Computed values

At the r2SCAN level, monoclinic BaHo4Si5O17 (space group No. 11) shows a hole effective mass at 7° from [10−1] of 10 m_0, a hole effective mass at 6° from [101] of 17 m_0 and a m*h,b of 20 m_0.
At the r2SCAN level, monoclinic Sc2Ti4Cu3N3 (space group No. 15) shows an atomic volume of 13 Å3/atom.
According to r²SCAN+rVV10, monoclinic La4Sb2PTe (space group No. 10) (remark: metallic, and in good metals electrons carry most of the heat) has a K/G of 1.75, a longitudinal sound velocity of 4.28 km s⁻¹, a shear wave velocity of 2.44 km s⁻¹, a Debye-averaged speed of sound of 2.71 km s⁻¹, a characteristic Debye temperature Θ of 253 K and a minimum lattice thermal conductivity of 0.50 W/m-K.
At the r²SCAN+rVV10 shifted to the HSE06 gap level, FrGdZnSe3 (space group Cmcm) shows an absorption threshold for vertical transitions at α = 1 μm⁻¹ of 3.16 eV, a calculated absorption onset energy minus bandgap of 0.16 eV, an absorption threshold for vertical transitions at α = 10 μm⁻¹ of 3.47 eV, an α_direct at λ = 589 nm of 0.00 per μm and an ideal solar cell efficiency for a 0.5 μm thick absorber with direct absorption only of 3.1 %.
At the r2SCAN level, tetragonal Mg2Ni2Zn (space group No. 127) shows a 450 nm reflectance of 48 %, a 550 nm reflectance of 58 %, a 633 nm reflectance of 57 % and a 650 nm reflectance of 57 %.
According to r2SCAN, tetragonal KNa2Zn2F7 (space group No. 139) has an E_hull of 45 meV per atom, a cohesive energy per atom of 3.79 eV/atom and a mass density of 3.66 g/cm3.
According to r2SCAN, monoclinic La(SH)2Br (space group No. 11) has an avg. Bader vol. (La) of 20.8 Å3, an avg. Bader vol. (H) of 7.6 Å3, an avg. Bader vol. (S) of 25.6 Å3 and an avg. Bader vol. (Br) of 35.5 Å3.
At the r²SCAN+rVV10 level, monoclinic C15H20N2O (space group No. 9) shows an energy separation ΔE to the next valence band of 0.00 eV.
According to r2SCAN, cubic AuTi4S8 (space group No. 216) has an ε′(633 nm) of 5.2 and an ε2 at 633 nm of 10.
At the r2SCAN level, orthorhombic Nb4Mo3Ir (space group No. 47) shows a density of electronic states at εF of 0.66 per eV per atom.
According to r2SCAN, hexagonal SrCo2Zn3 (space group No. 191) has a plasma frequency of 3.18 eV, a Fermi velocity vF (rms) of 4.45 ×10⁵ m/s, a ρλ of 25.0 ×10⁻¹⁶ Ω m², a minimum plasma frequency of 1.91 eV, a highest plasma frequency ωp in any direction of 4.80 eV and a ρ × λ (best axis) of 11.6 ×10⁻¹⁶ Ω m².
According to r2SCAN, tetragonal Ti2AuZn2 (space group No. 127) has an atomic volume of 16 Å3/atom.